First-principles data

BiSbSeTe₂ (R3m) by PBE+D3(BJ) (remark: without LO-TO splitting) -> highest-frequency Γ mode without LO–TO splitting 171 cm⁻¹
InAlSbBi (R3m) by SevenNet-0 (machine-learned potential) (remark: without LO-TO splitting) -> highest-frequency Γ mode without LO–TO splitting 254 cm⁻¹
SrCaPCl (P4/mmm) by GGA-PBEsol (remark: without LO-TO splitting) -> highest-frequency Γ mode without LO–TO splitting 250 cm⁻¹
Ga₅PAs₂Sb₂ (R3m) by SevenNet-0 (machine-learned potential) (remark: without LO-TO splitting) -> highest-frequency Γ mode without LO–TO splitting 338 cm⁻¹
AlGaInP₃ (Imm2) by GGA-PBEsol (remark: without LO-TO splitting) -> highest-frequency Γ mode without LO–TO splitting 426 cm⁻¹
beta-InSe (P63/mmc), sheet, 1 layer by r2SCAN+D3(BJ) (remark: without LO-TO splitting) -> highest-frequency Γ mode without LO–TO splitting 229 cm⁻¹
AlCuPt (Ima2) by SevenNet-0 (machine-learned potential) (remark: doubtful: it relaxed to a cell whose proportions differ from the given one's by over 8%; without LO-TO splitting) -> highest-frequency Γ mode without LO–TO splitting 309 cm⁻¹
Mo₂Ta (Cmcm) by GGA-PBEsol (remark: without LO-TO splitting) -> highest-frequency Γ mode without LO–TO splitting 250 cm⁻¹
ZrSiC2 (R3m) by PET-MAD-S 1.6 (machine-learned potential) (remark: without LO-TO splitting) -> highest-frequency Γ mode without LO–TO splitting 777 cm⁻¹
PtNiAl3 (P3m1) by GGA-PBE (remark: without LO-TO splitting) -> highest-frequency Γ mode without LO–TO splitting 367 cm⁻¹
AuCo₃ (Pm3̄m) by MACE-MPA-0 (machine-learned potential) (remark: without LO-TO splitting) -> highest-frequency Γ mode without LO–TO splitting 200 cm⁻¹
NiZnSe2 (R-3m) by GGA-PBE (remark: without LO-TO splitting) -> highest-frequency Γ mode without LO–TO splitting 195 cm⁻¹
Au3CuSn4 (C2/m) by SevenNet-l3i5 (machine-learned potential) (remark: without LO-TO splitting) -> highest-frequency Γ mode without LO–TO splitting 154 cm⁻¹
Ag₂Mg (Immm) by LDA (remark: without LO-TO splitting) -> highest-frequency Γ mode without LO–TO splitting 238 cm⁻¹
CdAl5 (P2/m) by PET-OMAD-S (machine-learned potential) (remark: without LO-TO splitting) -> highest-frequency Γ mode without LO–TO splitting 281 cm⁻¹
ordered KCl₀.₆Br₀.₄ (Immm) by GGA-PBEsol (remark: without LO-TO splitting) -> highest-frequency Γ mode without LO–TO splitting 167 cm⁻¹
CoCu5 (P2/m) by MACE-MPA-0 (machine-learned potential) (remark: without LO-TO splitting) -> highest-frequency Γ mode without LO–TO splitting 237 cm⁻¹
GaHgScO₄ (R3m) by GGA-PBEsol (remark: without LO-TO splitting) -> highest-frequency Γ mode without LO–TO splitting 636 cm⁻¹
ordered AlAs₀.₅Sb₀.₅ (R3m) by PET-OMat-S+D3(BJ) (machine-learned potential) (remark: without LO-TO splitting) -> highest-frequency Γ mode without LO–TO splitting 364 cm⁻¹
MoGeSi (I4mm) by GGA-PBEsol (remark: without LO-TO splitting) -> highest-frequency Γ mode without LO–TO splitting 363 cm⁻¹
Ga3PAsSb (Imm2) by PET-OMat-S+D3(BJ) (machine-learned potential) (remark: without LO-TO splitting) -> highest-frequency Γ mode without LO–TO splitting 329 cm⁻¹
Cu₃AgCo (Imm2) by SevenNet-l3i5 (machine-learned potential) (remark: without LO-TO splitting) -> highest-frequency Γ mode without LO–TO splitting 243 cm⁻¹
WSiC₂ (R3m) by PET-OMat-S (machine-learned potential) (remark: without LO-TO splitting) -> highest-frequency Γ mode without LO–TO splitting 782 cm⁻¹
ordered In₀.₂Ga₀.₈P (Imm2) by GGA-PBE (remark: without LO-TO splitting) -> highest-frequency Γ mode without LO–TO splitting 364 cm⁻¹